1. Mg15BAsS15 [R3m]: r2SCANh crystal density 2.20 g/cm³, decomposition energy (negative if stable) 117 meV per atom
2. TlF₃ [Pnma]: r2SCAN+rVV10 crystal density 8.89 g/cm³, cohesive energy 3.32 eV atom⁻¹; vs observed: density 8.65 g/cm³ (298 K)
3. Gd7TaV7O29(BO3) [Cm]: HSE crystal density 5.60 g/cm³, decomposition energy (negative if stable) 53 meV per atom
4. CsK₃Sn₂Cl₈ [P1]: r2SCAN+rVV10 crystal density 3.05 g/cm³, decomposition energy (negative if stable) 16 meV per atom, cohesive energy 3.35 eV atom⁻¹
5. CaYMnNbO₆ [Pc]: r²SCAN crystal density 5.09 g/cm³, decomposition energy (negative if stable) 5 meV per atom, cohesive energy 6.41 eV atom⁻¹
6. beta-Li3N [P63/mmc]: r²SCAN crystal density 1.72 g/cm³, decomposition energy (negative if stable) 8 meV per atom, cohesive energy 2.82 eV atom⁻¹; vs observed: Li3N (phase not stated): density 1.27 g/cm³ (hexagonal)
7. AlB₂ [P6/mmm]: r2SCAN+rVV10 crystal density 3.19 g/cm³, decomposition energy (negative if stable) 16 meV per atom, cohesive energy 5.50 eV atom⁻¹, N(EF) 0.12 per eV per atom; vs observed: density 3.19 g/cm³ (hexagonal, X-ray)
8. Li4HgCdSn2S8 [P-4]: r2SCAN+rVV10 crystal density 3.84 g/cm³, decomposition energy (negative if stable) 4 meV per atom, cohesive energy 3.44 eV atom⁻¹
9. ZnBe₄Se₅ [C2]: r2SCAN+rVV10 crystal density 4.57 g/cm³, decomposition energy (negative if stable) 13 meV per atom, cohesive energy 3.98 eV atom⁻¹
10. W4Si11N20 [P-3m1]: r²SCAN crystal density 6.10 g/cm³, decomposition energy (negative if stable) 28 meV per atom, cohesive energy 6.22 eV atom⁻¹
11. Sc₄WC₄Te [R3̄m]: r²SCAN crystal density 6.36 g/cm³, decomposition energy (negative if stable) 118 meV per atom, cohesive energy 6.31 eV atom⁻¹, N(EF) 0.34 per eV per atom
12. LiMgMnIn₁₃GaAs₁₆ [P1]: r2SCAN+rVV10 crystal density 5.36 g/cm³, decomposition energy (negative if stable) 45 meV per atom, cohesive energy 3.20 eV atom⁻¹, N(EF) 0.11 per eV per atom
13. Ba3Sn2As4 [P21/c]: r2SCAN+rVV10 crystal density 5.34 g/cm³, decomposition energy (negative if stable) -30 meV per atom, cohesive energy 3.89 eV atom⁻¹
14. YHfSn [P4/nmm]: r²SCAN crystal density 8.28 g/cm³, decomposition energy (negative if stable) 17 meV per atom, cohesive energy 5.21 eV atom⁻¹, N(EF) 0.57 per eV per atom
15. IrPd₂₁Ge₈Te₆ [Cm]: r²SCAN crystal density 9.94 g/cm³, decomposition energy (negative if stable) 52 meV per atom, cohesive energy 4.25 eV atom⁻¹, N(EF) 0.29 per eV per atom
16. CuMn₂AlO₆ [Ibca]: r2SCAN+U crystal density 5.05 g/cm³, decomposition energy (negative if stable) 46 meV per atom
17. SiC [R3̄m]: r²SCAN crystal density 3.16 g/cm³, decomposition energy (negative if stable) 135 meV per atom, cohesive energy 6.30 eV atom⁻¹; vs observed: SiC (moissanite, P63mc): density 3.22 g/cm³ (synthetic); SiC (phase not stated): cohesive energy 1185 kJ/mol
18. Hf₃In₂B₄ [P3̄m1]: r²SCAN crystal density 10.57 g/cm³, decomposition energy (negative if stable) 74 meV per atom, cohesive energy 6.14 eV atom⁻¹, N(EF) 0.43 per eV per atom
19. PmCrO3 [Pnma]: r²SCAN crystal density 7.15 g/cm³, decomposition energy (negative if stable) -105 meV per atom
20. Cs₂K₂MgIn₂As₄ [Pccm]: r2SCAN+rVV10 crystal density 4.13 g/cm³, decomposition energy (negative if stable) 24 meV per atom, cohesive energy 2.73 eV atom⁻¹
21. FeNi2Te [Amm2]: r²SCAN crystal density 8.21 g/cm³, decomposition energy (negative if stable) 79 meV per atom, cohesive energy 4.14 eV atom⁻¹, N(EF) 0.63 per eV per atom
22. AgNbF₆ [P4₂/mcm]: GGA-PBEsol crystal density 4.45 g/cm³, decomposition energy (negative if stable) 11 meV per atom
23. LaRh₂P₂ [P4/nmm]: r²SCAN crystal density 7.97 g/cm³, decomposition energy (negative if stable) 2 meV per atom, cohesive energy 5.55 eV atom⁻¹, N(EF) 0.50 per eV per atom
24. Sr₈Ca₇PdO₁₆ [Cmcm]: r²SCAN crystal density 4.51 g/cm³, decomposition energy (negative if stable) 103 meV per atom, cohesive energy 5.30 eV atom⁻¹
25. Cu₆SbAs [I2₁3]: r²SCAN crystal density 8.21 g/cm³, decomposition energy (negative if stable) 54 meV per atom, cohesive energy 3.54 eV atom⁻¹, N(EF) 0.21 per eV per atom
26. MgAl2GeP4 [Pmn21]: r²SCAN crystal density 2.68 g/cm³, decomposition energy (negative if stable) 10 meV per atom, cohesive energy 3.86 eV atom⁻¹
27. NaLiRh₅CuAu₄In₂₀ [Cm]: r²SCAN crystal density 9.04 g/cm³, decomposition energy (negative if stable) 25 meV per atom, cohesive energy 3.34 eV atom⁻¹, N(EF) 0.37 per eV per atom
28. CrGeSbO₆ [P4₂nm]: r2SCAN+U crystal density 6.15 g/cm³, decomposition energy (negative if stable) -1 meV per atom
29. orthorhombic CaTiO₃: GGA-PBEsol crystal density 4.10 g/cm³, decomposition energy (negative if stable) -30 meV per atom; vs observed: density 4.01 g/cm³ (perovskite, from specific gravity)
30. Al₂Zr₂TaN₆ [R3̄m], no spin: r²SCAN crystal density 6.76 g/cm³, cohesive energy 6.44 eV atom⁻¹, N(EF) 0.268 per eV per atom
31. Sc2Te3 [R-3c]: r2SCAN+rVV10 crystal density 5.22 g/cm³, decomposition energy (negative if stable) 37 meV per atom, cohesive energy 4.59 eV atom⁻¹; vs observed: Sc2Te3 (phase not stated): density 5.29 g/cm³, cohesive energy 4.38 eV per atom (heats of formation)
32. Cs₂HfSe₃ [Cmcm]: r2SCAN+rVV10 crystal density 5.18 g/cm³, decomposition energy (negative if stable) -70 meV per atom, cohesive energy 4.35 eV atom⁻¹